First-principles data

With LDA, we obtain for TaZrWMo (P4mm) a ΔEf of -0.01 eV/atom.
Calculations on MgCd2Hg2O5 (P1) with HSE06 yield a ΔEf of -0.99 eV/atom.
With MACE-MPA-0 (machine-learned potential), we obtain for Hf3SnS8 (P2) a ΔEf of -1.13 eV/atom.
With WC, we obtain for Pb3S2Se (P-3m1) (remark: doubtful: it includes the strain energy of another functional's geometry) a ΔEf of -0.55 eV/atom.
With r²SCAN, we obtain for Sr3ZnMg3Si2 (P-62m) a ΔEf of -0.31 eV/atom.
With vdW-DF2, we obtain for TiIr2In (P4/mmm) a ΔEf of -0.38 eV/atom.
Calculations on AgMgCuSe2 (P2/c) with PBEsol yield a ΔEf of -0.42 eV/atom.
With PBEsol, we obtain for HfTa2Nb2 (C2/m) a ΔEf of 0.05 eV/atom.
Calculations on SrMgZn (P4/nmm) with r²SCAN+SOC yield a ΔEf of -0.17 eV/atom.
Calculations on Ni2CuSn (P63/mmc) with PET-OMat-S (machine-learned potential) yield a ΔEf of -0.01 eV/atom.
Calculations on AgGaGeS4 (I-4) with HSE06 yield a ΔEf of -0.54 eV/atom.
With r²SCAN+D3(BJ)-ATM, we obtain for Ba2O2Te (C2/m) a ΔEf of -2.04 eV/atom.
Calculations on YCuTe2 (P-3m1) with SCAN yield a ΔEf of -0.92 eV/atom.
With SevenNet-l3i5 (machine-learned potential), we obtain for NaRb2TeF (P4/mmm) a ΔEf of -1.60 eV/atom.
Calculations on CuPdSn8 (C222) with LDA yield a ΔEf of -0.16 eV/atom.
With MS-PBEl, we obtain for BaSr2Ca3 (P4/mmm) (remark: doubtful: it includes the strain energy of another functional's geometry) a ΔEf of 0.06 eV/atom.
With PBEsol, we obtain for SrGe4Se5 (Immm) a ΔEf of -0.55 eV/atom.
Calculations on In2PBi (I-42d) with PET-OMAD-S (machine-learned potential) yield a ΔEf of -0.04 eV/atom.
With r²SCAN, we obtain for MgCdS2 (Pmmn) a ΔEf of -1.20 eV/atom.
With LDA, we obtain for Ba2SrCa (Cmmm) a ΔEf of 0.01 eV/atom.
With rSCAN, we obtain for RbAlSi (P-6m2) a ΔEf of -0.08 eV/atom.
Calculations on YSeF (P63mc) with SevenNet-0 (machine-learned potential) yield a ΔEf of -2.79 eV/atom.
Calculations on SrCuGe (P-6m2) with PET-OMat-S (machine-learned potential) yield a ΔEf of -0.41 eV/atom.
Calculations on Mg2BeHg3Te6 (P3m1) with PBEsol yield a ΔEf of -0.35 eV/atom.